Sr₂HfSe₄(121) surface [Pbam] / r2SCAN+rVV10 / γ_surf 0.7 J m-2
GaAlS₃ [R3m] / r2SCAN+rVV10 / density 3.27 g cm⁻³ / E_hull (compound itself excluded from the hull) 8 meV per atom / cohesion energy 4.23 eV atom⁻¹
SrLa₂O₄ [Fd-3m] / DFT-HSE06 / calculated energy band gap 5.2 eV
HgZn₂Si₈P₂ [P-3m1] / r2SCAN+rVV10 / formation energy from the elements -0.1 eV atom⁻¹
Hf7Al3B20 [P-6m2] / DFT-r2SCAN / specific surface energy of the easiest face in its most favourable termination 0.78 J m-2 / Φ (lowest-energy face, lowest-energy termination) 4.92 eV / top-view Al coverage of the most stable facet 49 %
Rh2Pt2AlGe3 [Pm] / DFT-r2SCAN / density 11.19 g cm⁻³ / cohesion energy 5.34 eV atom⁻¹ / N(EF) 0.28 per eV per atom
CuTcO₄ [Cmcm] / DFT-r2SCAN / density 4.79 g cm⁻³ / E_hull (compound itself excluded from the hull) -24 meV per atom / cohesion energy 4.87 eV atom⁻¹
(SF₆)(F₂) [C2/c] / DFT-r2SCAN / volume per atom 14 Å³/atom